HfWO$_{5}$ in Pmn2$_{1}$, no. 31; PET-MAD-S 1.6 (machine-learned potential); lowest zone-center optical phonon frequency (negative if imaginary): -50.53 cm^-1
NaAuSe in P6$_{3}$/mmc, no. 194; r2SCAN; lowest zone-center optical phonon frequency (negative if imaginary): 27.94 cm^-1
HgTe in P63mc; r2SCAN; lowest zone-center optical phonon frequency (negative if imaginary): 20.41 cm^-1
B2NP in P-6m2; rev-vdW-DF2; lowest zone-center optical phonon frequency (negative if imaginary): -207.2 cm^-1
hcp Mg in P63/mmc, at 8 GPa; SCAN; lowest zone-center optical phonon frequency (negative if imaginary): 159.1 cm^-1
AgAs$_{2}$ in Pnnm, no. 58; LDA (remark: doubtful: it relaxed to a cell whose proportions differ from the given one's by over 8%); lowest zone-center optical phonon frequency (negative if imaginary): 18.33 cm^-1
Ca$_{2}$O in R$\bar{3}$m, no. 166, on the lattice of Ca2N; vdW-DF-cx; lowest zone-center optical phonon frequency (negative if imaginary): 105.5 cm^-1
α-PbO in P4/nmm; LDA; lowest zone-center optical phonon frequency (negative if imaginary): 86.68 cm^-1
ordered Ge$_{0.125}$Si$_{0.875}$ in Pmm2, no. 25; PBEsol; lowest zone-center optical phonon frequency (negative if imaginary): 105.5 cm^-1
RbBiO$_{2}$ in R$\bar{3}$m, no. 166; PBE; lowest zone-center optical phonon frequency (negative if imaginary): -75.70 cm^-1
WS$_{2}$ in P6$_{3}$/mmc, no. 194, +4.5% uniaxial strain along [1-100], other dimensions held; LDA; lowest zone-center optical phonon frequency (negative if imaginary): 23.30 cm^-1
CoNiAl2 in Pm; PET-OMat-S (machine-learned potential); lowest zone-center optical phonon frequency (negative if imaginary): 81.19 cm^-1